Calculated properties

DFT-PBEsol predicts that CrCo2 [Cm] (at 12 GPa) has a longest distance from Cr to its first shell of neighbours of 2.482 Å and a change in volume of -3.842 %.